Calculated properties

β-Si3N4 (space group P63/m), As on N's site, charge 0, on the N site with 3 Si at 1.73 to 1.74 Å, atom: N with 3 Si at 1.75 to 1.76 Å, 4.8 Å from the defect | PBEsol ΔSCF on r2SCAN geometries (remark: such values missed their lab check) | nitrogen 1s core-electron binding energy minus its value at the same site in the defect-free lattice 0.24 eV | N 1s core-level binding energy shift relative to the average over N sites in the perfect crystal 0.33 eV
clean (110) surface of RuAl, N atom (in C11H22HfN3; bonded to 2 C and Hf; one of 2 alike) of reacted HfCp(NMe2)3 (split into C11H22HfN3 (on Al and Ru) and H (on Ru)), adsorbate coverage of 1.00 per nm² | PBEsol ΔSCF on r2SCAN+rVV10 geometries (remark: not checked against measurements; other products may be lower; the hole is probably overscreened in this small cell) | work-function-corrected N 1s BE shift (adsorbate-free surface Φ added) relative to N coordinated to 2 C and one Hf in tris(dimethylamino)cyclopentadienylhafnium vapor -0.39 eV
bare (100)-oriented silicon surface with asymmetric dimers in a primitive (2×2) pattern, N atom (bonded to 3 Si of the surface) of reacted NF3 (split into N (on Si) and 3 × F (on Si)), adsorbate coverage of 0.85 per nm² | HSE06 ΔSCF on r2SCAN+rVV10 geometries (remark: not checked against measurements; other products may be lower) | N 1s XPS peak shift in binding energy, referenced to N with 3 bonded F neighbours in NF₃ vapour -12.10 eV
wurtzite aluminium nitride, B at the Al position, charge 0, atom: N with 1 B at 1.68 Å and 3 Al at 1.93 to 1.94 Å, 1.7 Å from the defect | HSE06 ΔSCF on r2SCAN geometries (remark: such values missed their lab check) | N 1s core-level binding energy shift from the defect-free crystal 0.25 eV
CH₃-functionalized α-cristobalite SiO₂(101) with 4.9 Si–CH₃ sites/nm², N atom (in N2O; bonded to N, and to C of the surface) of reacted N2O (turned into CH3N2O (with CH3 from the slab, on Si)), adsorbate coverage of 0.61 per nm² | HSE06 ΔSCF on r2SCAN+rVV10 geometries (remark: not checked against measurements; other products may be lower; less sure, as electrons probably drifted into a level that the hole pulls down) | N 1s core-level shift with respect to N bound to another N in gaseous N₂O -2.86 eV
bare m-HfO₂(1̄11) surface, N atom (in C3H8N; bonded to 2 C, and to Hf of the surface) of the adsorbed product of the step Hf(NEtMe)4 → Hf(NEtMe)3* + NEtMe*, adsorbate coverage of 0.76 per nm² | r2SCAN ΔSCF on r2SCAN+rVV10 geometries (remark: not checked against measurements; the product may have lower forms) | N 1s BE shift with respect to N attached to 2 C and one Hf in gas-phase tetrakis(ethylmethylamino)hafnium -0.81 eV | initial-state N 1s CLS (ref. N bound to 2 C and Hf in TEMAH gas) 0.21 eV | N 1s final-state shift vs. N bonded to 2 C and Hf in TEMAHf vapor -1.02 eV
wurtzite gallium(III) nitride, complex of Ge at the Ga position and F at the N position, charge +1, atom: N with 3 Ga at 1.94 to 1.97 Å and 1 Ge at 1.98 Å, 2.0 Å from the defect | HSE06 ΔSCF on r2SCAN geometries (remark: such values missed their lab check) | N 1s core-level binding energy shift from the defect-free crystal 0.35 eV
Mo(110) with half a monolayer of O adsorbed at three-fold hollows in a (2×1) pattern, N atom (bonded to 2 C and Zr, and to 2 Mo of the surface) of intact adsorbed Zr(NMe2)4, adsorbate coverage of 0.89 per nm² | RPBE ΔSCF on r2SCAN+rVV10 geometries (remark: not checked against measurements; partly dissociated, with a bond stretched by over 18%) | N 1s BE shift (adsorbate-free surface WF added, ref. N bonded to 2 C and Zr in TDMAZ gas) 0.61 eV